Calculated properties

At the PBEsol level, tetragonal Pd2Pt2Al (No. 139) (+3% [100] uniaxial strain) (remark: doubtful) shows an energy relative to the unstrained cell of 4.425 meV/atom. At the GFN1-xTB (tight binding) level, orthorhombic GaAl3P2As2 (No. 38) ((010)-plane biaxial strain: -2.4%, cell clamped out of plane) shows an energy relative to the unstrained cell of 13.48 meV/atom and a mean in-plane stress, positive in tension of -4.372 GPa. At the EAM (force field) level, cubic TiCo5 (No. 216) (biaxial ε∥ = +1.5%, (001) plane) shows an energy relative to the unstrained cell of 3.489 meV/atom and a mean in-plane stress, positive in tension of 2.925 GPa. At the r²SCAN level, trigonal Hg6S4SeTe (No. 156) (-3% [11-20] uniaxial strain) shows an energy relative to the unstrained cell of 2.991 meV/atom and a uniaxial stress, positive in tension of -1.189 GPa. According to PET-OMAD-S (machine-learned potential), FeB-type TiSi (No. 62) (shear strain of +1.5% between the [010] and [001] directions) has an energy relative to the unstrained cell of 0.883 meV/atom and a shear stress of 1.299 GPa. According to PET-OMAD-S+D3(BJ) (machine-learned potential), monoclinic Sr3V2O8 (No. 5) (biaxial ε∥ = -1.6%, (001) plane) has an energy relative to the unstrained cell of 3.206 meV/atom and a mean in-plane stress, positive in tension of -2.450 GPa. At the PET-OMat-S (machine-learned potential) level, trigonal Mo3Co2NiSi3 (No. 156) (+1% [1-100] uniaxial strain) shows an energy relative to the unstrained cell of 0.341 meV/atom and a uniaxial stress, positive in tension of 0.776 GPa. According to LDA, a 2D sheet of CdBr2 (+2% in-plane uniaxial strain perpendicular to the shortest lattice vector) has an energy relative to the unstrained cell of 1.559 meV/atom and a uniaxial stress, positive in tension of 0.552 N/m.